Calculated properties

crystal	symmetry	functional	average DOS within approximately ±0.2 eV of the Fermi level [states/eV per atom]	spin polarisation near the Fermi level [%]	maximum local spin moment [μ_B]
Co8Pt	I4/mmm	PBEsol	1.080	-66.15	1.659